HSEsol gives orthorhombic Al1 Au2 Ca1 Mg1 [No. 22] a calculated bandgap energy of 0.00 eV. r2SCAN+rVV10+SOC gives tetragonal B2 La2 Ni1 Pd1 Rh4 [No. 139] (+1.5% [001] uniaxial strain) a calculated bandgap energy of 0.00 eV. hybrid DFT (HSE06) predicts that MgTi2Cu3 [P4/mmm] has a calculated bandgap energy of 0.00 eV. DFT (r2SCAN) gives rhombohedral C2 Mo1 V1 [No. 160] (at the lattice parameters of TiMoC$_{2}$) a calculated bandgap energy of 0.00 eV. hybrid DFT (HSE06) predicts that orthorhombic Ir1 Ni1 [No. 59] has a calculated bandgap energy of 0.00 eV. BEEF-vdW predicts that tetragonal In2 Ti2 Zn1 Zr1 [No. 139] has a calculated bandgap energy of 0.00 eV. r2SCAN+SOC gives ZrAuCd4 [P6/mmm] a calculated bandgap energy of 0.00 eV. DFT (LDA) gives tetragonal In2 Zn1 Zr3 [No. 123] a calculated bandgap energy of 0.00 eV. hybrid DFT (HSE06) gives trigonal Os1 Ti2 [No. 164] a calculated bandgap energy of 0.00 eV. GW (G₀W₀@PBEsol) gives triclinic Ag1 Ge1 In1 S3 Te1 [No. 1] a calculated bandgap energy of 2.14 eV. hybrid DFT (HSE06) predicts that hexagonal Br1 Fr6 I1 Se2 [No. 187] (+1% (0001) biaxial strain) has a calculated bandgap energy of 2.01 eV. evGW@r2SCAN gives hexagonal ordered Cd$_{0.5}$Zn$_{0.5}$S [No. 186] a calculated bandgap energy of 2.91 eV.